Simulation summary

Calculations on palladium at the gallium position (Pd_Ga) in beta-gallia (charge -1, spin 1, on the Ga site with 6 O at a mean 2.00 Å, about Cs symmetry, nucleus: Pd with 6 O at 2.12 to 2.24 Å, part of the defect and with the most spin) with PBEsol on HSE06 geometries (remark: transition-metal guests' couplings missed their lab check; the orbital term is left out, and may be large) yield an isotropic ¹⁰⁵Pd hyperfine coupling a of 56.3 MHz and an axial ¹⁰⁵Pd hyperfine coupling b (A∥ = a + 2b) of 3.03 MHz.
With PBEsol on HSE06 geometries, we obtain for palladium at the gallium position (Pd_Ga) in gallium(III) nitride (charge -1, spin 1, about Cs symmetry, nucleus: Pd with 4 N at 2.14 to 2.16 Å, part of the defect and with the most spin) (remark: transition-metal guests' couplings missed their lab check; the orbital term is left out, and may be large) an isotropic ¹⁰⁵Pd hyperfine coupling a of 33.0 MHz and an axial ¹⁰⁵Pd hyperfine coupling b (A∥ = a + 2b) of -11.3 MHz.